Computed values

alpha-alumina [R-3c], fluorine–carbon defect pair (F_O–C_Al), charge +2; r²SCAN (remark: such values missed their lab check, which had only other elements); Al 2p initial-state CLS (binding-energy scale, perfect-crystal reference) of one atom at a distance of 2.2 Å from the defect centre: 1.35 eV; Al 2p initial-state CLS (binding-energy scale, perfect-crystal reference) of one atom at a distance of 2.5 Å from the defect centre: 0.34 eV; initial-state Al 2p core-level binding-energy shift relative to the perfect crystal (single atom 2.9 Å from the defect center, lower value of the 2 inequivalent sites at that distance): 0.81 eV; Al 2p BE(defective) − BE(pristine), initial state only, single atom, higher-valued of 2 kinds of site at 2.9 Å from the defect centre: 1.09 eV; Al 2p initial-state CLS (binding-energy scale, perfect-crystal reference) of one atom at a distance of 3.3 Å from the defect centre: 1.02 eV